Crystal & Theory & Remark & Result \\
\hline
Ti_ad on the Se-terminated surface of free-standing monolayer WSSe (Janus 2H) & HSE06 & the same atoms are lower as another defect; such sites, shapes and spins missed their lab check & out-of-plane height of Ti above the monolayer's outer atomic plane in the +1 charge state 1.82 angstrom; Bader charge on Ti (q = +1) 0.98 e; net spin magnetic moment (q = 0) 4 μ_B; d_NN(Ti–Se), q = 0 2.69 angstrom; out-of-plane height of Ti above the monolayer's outer atomic plane in the 0 charge state 1.94 angstrom; Bader charge on Ti (q = 0) 0.64 e \\
adatom of Ti on free-standing puckered monolayer SnS & HSE06 & the same atoms are lower as another defect; such sites, shapes and spins missed their lab check & out-of-plane height of Ti above the monolayer's outer atomic plane in the +1 charge state 0.17 angstrom; Bader charge on Ti (q = +1) 1.30 e; net spin magnetic moment (q = 0) 2 μ_B; d_NN(Ti–S), q = 0 2.42 angstrom; out-of-plane height of Ti above the monolayer's outer atomic plane in the 0 charge state 0.12 angstrom; Bader charge on Ti (q = 0) 1.15 e \\